DFT results

Crystal  Space group  Case  Functional  Calculated band-gap energy [eV]
rhombohedral IrRh2CoAl4(10-10) slab  R-3m  3.6 Å film  PBEsol  0.00